Q: What does r2SCAN+rVV10 give for the nonpolar Pbcn phase of ZrO2 with 6.25% cation-site Sc and 3.12% anion-site Cl substitution (relaxed lattice parameters and positions (zero stress), one Zr30Sc2O62Cl2 SQS, no configurational averaging) (remark: not checked against measurements)?
A: The shortest pseudocubic lattice parameter is 5.042 angstrom, the intermediate axis length of the pseudocubic unit cell is 5.219 angstrom and the maximum pseudocubic lattice parameter is 5.647 angstrom.

Q: What does r2SCAN meta-GGA give for an O atom (bonded to 3 In at 2.05 to 2.22 Å) in amorphous form of In2O3 (undefected host, quenched structure no. 6) (remark: such values missed their lab check; a learned potential made the glass)?
A: The C_Q(¹⁷O) is 4.10 MHz and the quadrupole asymmetry parameter η is 0.29.

Task: estimate the r2SCAN+rVV10//rev-vdW-DF2 result for the surface reaction SiH3N(CH3)2_ad → SiH2N(CH3)2_ad + H_ad on Si-terminated MoSi2(112) (tetragonal phase) in the presence of 5.6 coadsorbed I per nm² (cell cross-section 1.24 nm^2) (remark: the same calculation in rev-vdW-DF2 missed its lab check on clean surfaces' barriers; the surface itself rearranges; the layer rearranges into a higher form than its reference, and a lower one may exist; the search may have missed a lower arrangement of the layer; any barrier to entering the layer is left out).
Answer: ETS relative to the gas-phase reactant 0.08 eV

Q: What does rev-vdW-DF2 give for Cu_4 on clean Ge(100)-p(2×2) with buckled dimers (most stable cluster geometry obtained, surface reaction not included) (remark: the same calculation in r2SCAN+rVV10 missed its lab check; an atom lies within the surface; may include a change of the surface itself; includes the cost of raising sunken adatoms to the surface; a cluster reacted with the surface in this method)?
A: The average adatom–adatom binding energy per atom of the cluster, isolated-adatom reference (positive = attractive) is -0.14 eV.